When a neutral La vacancy (9-fold site) in La3W2N6 [I4/mmm] (33-atom cell, from the pure elements) is calculated with DFT-r2SCAN, the defect formation energy is 3.62 eV.

We ran SevenNet-l3i5 (machine-learned potential) on a neutral native sodium interstitial in orthorhombic NaBiHf2O6 [#44] (30-site supercell, all Δμ = 0 relative to the elemental phases) and found that its defect formation energy is 1.35 eV.

We ran rev-vdW-DF2 on a neutral W-on-Hf antisite in HfWN [P3m1] (27-atom cell, from the pure elements) (remark: doubtful: it includes the strain energy of another functional's geometry) and found that its defect formation energy is 2.41 eV.

We ran DFT (LDA) on a neutral vacancy on the sulfur sublattice (next to 3 Zn) in a sheet of ZnIn2S4 (28-site supercell, all Δμ = 0 relative to the elemental phases) (remark: doubtful) and found that its defect formation energy is 2.20 eV.

When a neutral native magnesium interstitial in monoclinic MgCd2Se3 [#8] (24-site supercell, all Δμ = 0 relative to the elemental phases) is calculated with DFT-PBEsol, the defect formation energy is 1.30 eV.

When a neutral Al-on-As antisite in InAlPAs [P-4m2] (32-atom cell, from the pure elements) is calculated with DFT-r2SCAN, the defect formation energy is 3.22 eV.

We ran DFT-r2SCAN on a neutral vacancy on the chlorine sublattice in trigonal RbMgBiCl6 [#149] (27-site supercell, all Δμ = 0 relative to the elemental phases) and found that its defect formation energy is 3.03 eV.

We ran optB88-vdW on a neutral vacancy on the titanium sublattice (14-fold site) in tetragonal ScTi4Rh5 [#123] (40-site supercell, all Δμ = 0 relative to the elemental phases) (remark: doubtful: it includes the strain energy of another functional's geometry) and found that its defect formation energy is 1.50 eV.

We ran DFT-r2SCAN on a neutral vacancy on the platinum sublattice (5-fold site) in tetragonal Ca2ZrPt3Ge4 [#115] (30-site supercell, all Δμ = 0 relative to the elemental phases) and found that its defect formation energy is 1.96 eV.

When a neutral silver antisite on the nickel site in tetragonal Mg2NiAg [#123] (32-site supercell, all Δμ = 0 relative to the elemental phases) is calculated with DFT (LDA) (remark: doubtful: it includes the strain energy of another functional's geometry), the defect formation energy is -0.27 eV.

We ran DFT-PBEsol on a neutral Lu vacancy in LuIr3B2 [P6/mmm] (36-atom cell, from the pure elements) and found that its defect formation energy is 4.22 eV.

We ran DFT-HSE06 on a neutral vacancy on the oxygen sublattice (next to 2 Ti) in trigonal Sr3NbTi2O9 [#164] (30-site supercell, all Δμ = 0 relative to the elemental phases) (remark: doubtful: it includes the strain energy of another functional's geometry) and found that its defect formation energy is 6.38 eV.

We ran PET-OMat-S (machine-learned potential) on neutral krypton in an interstitial position in tetragonal Ba2Ag4BiAs3 [#115] (30-site supercell, all Δμ = 0 relative to the elemental phases) and found that its defect formation energy is 3.37 eV.

When a neutral N vacancy (next to 2 In, 3 Sc and 1 Y) in YSc3In2N6 [Amm2] (24-atom cell, from the pure elements) is calculated with DFT-r2SCAN, the defect formation energy is 2.79 eV.

We ran DFT-r2SCAN on a neutral vacancy on the potassium sublattice (site 2 of 2) in trigonal K3ZrTa2O9 [#164] (45-site supercell, all Δμ = 0 relative to the elemental phases) and found that its defect formation energy is 5.13 eV.

We ran PET-OMat-S (machine-learned potential) on a neutral vacancy on the iron sublattice (12-fold site) in cubic Fe7GaN2 [#225] (40-site supercell, all Δμ = 0 relative to the elemental phases) and found that its defect formation energy is 0.98 eV.

When a neutral Ti vacancy (next to 2 Ag, 7 Al, 3 Cu and 4 Ti) in Ti4AgCu3Al4 [Amm2] (36-atom cell, from the pure elements) is calculated with MACE-MPA-0 (machine-learned potential), the defect formation energy is 2.14 eV.

We ran DFT (LDA) on a neutral vacancy on the sulfur sublattice (site 6 of 8) in monoclinic BeCdZn2S4 [#8] (32-site supercell, all Δμ = 0 relative to the elemental phases) (remark: doubtful: it includes the strain energy of another functional's geometry) and found that its defect formation energy is 3.66 eV.

We ran PET-MAD-S 1.6+D3(BJ) (machine-learned potential) on a neutral Pd-on-Sc antisite in ScPdP [Pnma] (24-atom cell, from the pure elements) and found that its defect formation energy is 3.21 eV.

We ran DFT-HSE06 on a neutral native yttrium interstitial in orthorhombic Y5Ni2As [#69] (32-site supercell, all Δμ = 0 relative to the elemental phases) (remark: doubtful: it includes the strain energy of another functional's geometry) and found that its defect formation energy is 3.61 eV.

We ran DFT-PBEsol on a neutral O vacancy (next to 5 Mg and 1 Zn) in MgZnO2 [P2/m] (32-atom cell, from the pure elements) and found that its defect formation energy is 5.93 eV.

We ran r²SCAN+D3(BJ)-ATM+SOC on a neutral vacancy on the selenium sublattice (site 1 of 3) in trigonal HfPt2S3Se3 [#156] (36-site supercell, all Δμ = 0 relative to the elemental phases) and found that its defect formation energy is 2.26 eV.

We ran DFT-PBEsol on a neutral vacancy on the aluminum sublattice (next to 4 P) in orthorhombic GaAl2P2Sb [#44] (30-site supercell, all Δμ = 0 relative to the elemental phases) and found that its defect formation energy is 4.02 eV.

When a neutral vacancy on the iodine sublattice (site 2 of 2) in monoclinic CuFeI4 [#5] (36-site supercell, all Δμ = 0 relative to the elemental phases) is calculated with BEEF-vdW (remark: doubtful: it includes the strain energy of another functional's geometry), the defect formation energy is 1.46 eV.

When a neutral vacancy on the sulfur sublattice (4-fold site) in triclinic CuSbS2 [#2] (32-site supercell, all Δμ = 0 relative to the elemental phases) is calculated with PET-MAD-S 1.6 (machine-learned potential), the defect formation energy is 1.35 eV.

We ran DFT-r2SCAN on a neutral Hg-on-Zn antisite (site 1 of 3) in CdHg3Zn3Te7 [R3m] (42-atom cell, from the pure elements) and found that its defect formation energy is 0.63 eV.

When a neutral Fe vacancy (site 1 of 2) in YFe6Ga6 [Immm] (26-atom cell, from the pure elements) is calculated with PET-OMat-S (machine-learned potential), the defect formation energy is 1.72 eV.

When a neutral titanium antisite on the palladium site in tetragonal TiRh2Pd [#123] (32-site supercell, all Δμ = 0 relative to the elemental phases) is calculated with rev-vdW-DF2 (remark: doubtful: it includes the strain energy of another functional's geometry), the defect formation energy is -0.69 eV.

When a neutral platinum antisite on the iron site in tetragonal Fe4Pt3Pd [#123] (32-site supercell, all Δμ = 0 relative to the elemental phases) is calculated with PET-OMat-S (machine-learned potential), the defect formation energy is 0.06 eV.

We ran DFT-HSE06 on neutral hydrogen in an interstitial position in orthorhombic BaScCuTe3 [#63] (36-site supercell, all Δμ = 0 relative to the elemental phases) (remark: doubtful: it includes the strain energy of another functional's geometry) and found that its defect formation energy is 1.86 eV.

We ran DFT-PBEsol on a neutral vacancy on the cobalt sublattice (next to 11 Co and 1 Ge) in tetragonal Co8Ge [#139] (germanium-rich, 27 atoms/cell) and found that its defect formation energy is 1.89 eV.

We ran DFT (LDA) on a neutral vacancy on the carbon sublattice in tetragonal Ba2IrAgC [#123] (30-site supercell, all Δμ = 0 relative to the elemental phases) and found that its defect formation energy is 0.91 eV.